Calculated properties

HSE gives a neutral vacant zinc site in ZnSnSeTe in Cm (36-atom supercell) a computed maximum bandgap in the neighbourhood of the Fermi energy of 0.966 eV and a computed energy separation between the highest filled and lowest empty states of 0.966 eV.
DD-RSH-CAM gives Pb2AgClBr4 in C2/m a computed maximum bandgap in the neighbourhood of the Fermi energy of 3.733 eV and a computed energy separation between the highest filled and lowest empty states of 3.733 eV.
LAK gives a neutral antimony-on-bromine antisite defect in SrCsSbBr6 in P312 (27-atom supercell) a computed maximum bandgap in the neighbourhood of the Fermi energy of 1.774 eV and a computed energy separation between the highest filled and lowest empty states of 1.774 eV.
HISS predicts that Au substituting for S (site 2 of 3) in V5S8 in C2/m (1 in 16) (remark: doubtful: the cell isn't fully relaxed) has a computed maximum bandgap in the neighbourhood of the Fermi energy of 1.288 eV, a computed energy separation between the highest filled and lowest empty states of 1.288 eV, a total magnetization of the cell of 19 Bohr magnetons and a largest atomic spin magnetic moment of 1.954 Bohr magnetons.